With r2SCAN+rVV10, we obtain for FeMnRb2Se4 [Fddd] a total magnetic moment per atom of 0.00 μB/atom.
Calculations on CaP3O9 [C2221] with r²SCAN yield a total magnetic moment per atom of 0.08 μB/atom.
With r2SCAN+U, we obtain for Ba2FeInO6 [P4/mmm] a total magnetic moment per atom of 0.38 μB/atom.
Calculations on Ba4MgO12Pu3 [C2/m] with r²SCAN yield a total magnetic moment per atom of 0.00 μB/atom.
With r²SCAN, we obtain for Cr2N [Pbcn] a total magnetic moment per atom of 0.00 μB/atom.
With r2SCAN+rVV10, we obtain for InMnScSe3 [Cmcm] a total magnetic moment per atom of 0.00 μB/atom.
With r²SCAN, we obtain for Ni8Pd [I4/mmm] a total magnetic moment per atom of 0.71 μB/atom.
Calculations on ScY2 [P-62m] with r²SCAN yield a total magnetic moment per atom of 0.00 μB/atom.